DFT results

With r²SCAN, we obtain for trigonal EuAs₂O₆ (P3̄1m, trigonal) an ε_2 at 3 eV excluding the intraband (Drude) term of 0.13 and an ε_2 at 5 eV excluding the intraband (Drude) term of 0.28. Calculations on hexagonal LaNbB₄ (P6/mmm, hexagonal) with r²SCAN yield an ε_2 at 0.5 eV excluding the intraband (Drude) term of 32, an ε_2 at 0.75 eV excluding the intraband (Drude) term of 33, an ε_2 at 1 eV excluding the intraband (Drude) term of 36, an ε_2 at 1.25 eV excluding the intraband (Drude) term of 32, an ε_2 at 1.5 eV excluding the intraband (Drude) term of 27 and an ε_2 at 2 eV excluding the intraband (Drude) term of 24. With r²SCAN, we obtain for tetragonal BaAu₄Al₄ (P4₂/nmc, tetragonal) an ε_2 at 3 eV excluding the intraband (Drude) term of 12 and an ε_2 at 5 eV excluding the intraband (Drude) term of 4.2. With r²SCAN, we obtain for hexagonal BaFe₂H₆ (P6/mmm, hexagonal) an ε_2 at 3 eV excluding the intraband (Drude) term of 3.9 and an ε_2 at 5 eV excluding the intraband (Drude) term of 4.0. Calculations on orthorhombic Ti₃MoGa (Cmcm, orthorhombic) with r²SCAN yield an ε_2 at 3 eV excluding the intraband (Drude) term of 20 and an ε_2 at 5 eV excluding the intraband (Drude) term of 9.7. With r²SCAN, we obtain for TiVWIr (F-43m) an ε_2 at 3 eV excluding the intraband (Drude) term of 24 and an ε_2 at 5 eV excluding the intraband (Drude) term of 17. With r²SCAN, we obtain for monoclinic Ag₄GaAl₃ (C2/m, monoclinic) an ε_2 at 3 eV excluding the intraband (Drude) term of 9.9 and an ε_2 at 5 eV excluding the intraband (Drude) term of 3.7. Calculations on rhombohedral Pt₃InB (R3̄m, rhombohedral) with r²SCAN yield an ε_2 at 0.5 eV excluding the intraband (Drude) term of 35, an ε_2 at 0.75 eV excluding the intraband (Drude) term of 40, an ε_2 at 1 eV excluding the intraband (Drude) term of 31, an ε_2 at 1.25 eV excluding the intraband (Drude) term of 29, an ε_2 at 1.5 eV excluding the intraband (Drude) term of 21 and an ε_2 at 2 eV excluding the intraband (Drude) term of 16.